Formula  Space group  Theory  Formation energy [eV/atom]
TaNb3Se8  P2/m  PBEsol  -0.7